Computed values

vdW-DF3-opt2 run on Cs2TcF6 in P-3m1, (11-20) surface, 12.4 Å film finished: work function Φ = 4.23 eV